Computed values

According to r²SCAN, the (100) surface of Ba2SnPbO6 (I4/m) (8.9 Å film) has an ionization energy of 6.12 eV.
At the HSE06@PBE level, a (112̄0) slab of trigonal MgCd₂SeTe₂ (P3m1, no. 156) (6.8 Å thin film) shows an ionization energy of 5.96 eV.
At the GGA-PBEsol level, a (112̄0) slab of rhombohedral InBP₂ (R3m, no. 160) (3.7 Å thin film) shows an ionization energy of 5.40 eV.
According to PW91, a (100) slab of orthorhombic hafnium oxide (Pca2₁, no. 29) (13.2 Å thin film) has an ionization energy of 7.09 eV.
According to GGA-PBEsol, a (001) slab of monoclinic BaLa₂HfO₆ (P2₁/c, no. 14) (8.7 Å thin film) has an ionization energy of 4.01 eV.
According to PBE+D3(BJ), the (11-20) surface of Mg2ZnSTe2 (P3m1) (8.7 Å film) has an ionization energy of 5.67 eV.
At the GGA-PBEsol level, a (11-20) film of CdZnO2 (about 8 Å thick (on the ordered crystal's own axes), with Mg for the outermost Cd) shows an ionization energy of 5.63 eV.
According to GGA-PBE, the (001) surface of rutile GeO2 (P42/mnm) (8.7 Å film) has an ionization energy of 7.03 eV.
At the GGA-PBE level, a (101) slab of bct carbon (I4/mmm, no. 139) (6.5 Å film with H-terminated surfaces) shows an ionization energy of 3.26 eV.
According to GGA-PBEsol, a (100) slab of monoclinic YAl₄N₅ (C2/m, no. 12) (13.0 Å thin film) has an ionization energy of 5.27 eV.
According to r²SCAN, a (001) slab of diamond cubic silicon (Fd3̄m, no. 227) (6.8 Å film with H-terminated surfaces) has an ionization energy of 5.46 eV.
At the revPBE level, an isolated sheet of WMoS₂O₂ shows an ionization energy of 5.38 eV.
According to HSE06@PBE, a (112̄0) slab of rhombohedral BaSrF₄ (R3̄m, no. 166) (4.3 Å thin film) has an ionization energy of 8.69 eV.
At the GGA-PBEsol level, a (010) film of SrCl2 (about 13 Å thick) shows an ionization energy of 7.53 eV.
At the HSE03 level, a (112̄0) thin film of AlBN₂ (≈7-Å-thick layer, film plane {110} in the underlying cubic frame, outermost Al exchanged for Sc) shows an ionization energy of 3.53 eV.
According to HSE06@PBE, the (11-20) surface of 4H-ZnS (P63mc) (9.5 Å film) has an ionization energy of 6.94 eV. In the lab, ZnS (phase not stated) shows an ionisation energy of 7.6 eV.
According to r²SCAN, the (11-20) surface of Ca2Zn2S3Se (P3m1) (10.4 Å film) has an ionization energy of 5.27 eV.
At the PBE+D3(BJ) level, a (110) slab of cubic indium phosphide (F4̄3m, no. 216) (12.5 Å thin film) shows an ionization energy of 5.04 eV. Experimentally, the (110) surface of InP (F-43m) has an ionisation energy of 5.69 eV ((110) face, photothreshold).
According to HSEsol, a (112̄0) slab of trigonal Ga₂BSbAs₂ (P3m1, no. 156) (5.8 Å thin film) has an ionization energy of 5.39 eV.
According to HSE06@PBE, a (110) slab of orthorhombic ZrGeTe₄ (Cmc2₁, no. 36) (3.8 Å thin film) has an ionization energy of 5.35 eV.
According to HSE, the (100) surface of In3PAsSb (Imm2) (10.9 Å film) has an ionization energy of 5.03 eV.
According to GGA-PBEsol, a (112̄0) slab of rhombohedral CdSnSb₂ (R3m, no. 160) (9.4 Å thin film) has an ionization energy of 4.48 eV.
According to WC, the (110) surface of LiAgF2 (Pmn21) (8.5 Å film) has an ionization energy of 6.44 eV.
At the optB88-vdW level, the (100) surface of BaZnOS (Cmcm) (3.9 Å film) shows an ionization energy of 4.55 eV.
According to r2SCAN+D4, the (10-10) surface of wurtzite AlAs (P63mc) (6.9 Å film) has an ionization energy of 5.66 eV. When AlAs (F-43m) is measured, the ionisation energy is 6 eV.
At the HSEsol level, a (110) thin film of cadmium germanium arsenide (around 8 Å in thickness, indices relative to the ordered structure's axes) shows an ionization energy of 5.42 eV.
According to PW91, a (010) slab of monoclinic CSi₇ (Cm, no. 8) (3.6 Å thin film) has an ionization energy of 5.03 eV.
According to GGA-PBEsol, the (11-20) surface of B2NP (P3m1) (4.3 Å film) has an ionization energy of 5.39 eV.
At the GGA-PBEsol level, an isolated sheet of trigonal ScAgP₂S₆ (P3̄1c, no. 163) (number of layers: 2) shows an ionization energy of 6.12 eV.
According to RPBE, a (001) slab of cubic lithium hydride (Fm3̄m, no. 225) (4.0 Å thin film) has an ionization energy of 4.09 eV.
At the GGA-PBEsol level, a (0001) slab of rhombohedral indium oxide (9.7 Å thin film) shows an ionization energy of 6.56 eV. Measurements on In2O3 (Ia-3) find an ionisation energy of 8.15 eV.
According to GGA-PBE, an isolated sheet of Sn₈Te₃SSe₄ has an ionization energy of 3.86 eV.